We ran r²SCAN+U on TlRaCoF6 (F-43m) (temperature: 300) and found that its r2SCAN+U Boltzmann-transport phonon thermal conductivity anisotropy factor (highest/lowest direction) at room temperature is 1.00 and its four-phonon contribution to the total scattering rate of heat-carrying phonons at room temperature (BTE, r2SCAN+U) is 18 %.